Sr2In2Bi2As (space group C2/m), neutral In vacancy, 28-atom cell
functional: vdW-DF-cx
density of states within about 0.4 eV of the Fermi level: 0.340 states/eV per atom

ordered Ge₀.₄Si₀.₆ (space group No. 119), As substituting for Si (As_Si) (site 2 of 3), 1 in 18
functional: DFT-r2SCAN
lattice constant a: 3.908 Å
lattice constant c: 27.67 Å
mean distance from the doped site to its 4 nearest neighbours: 2.440 Å
change in volume per atom: 0.096 %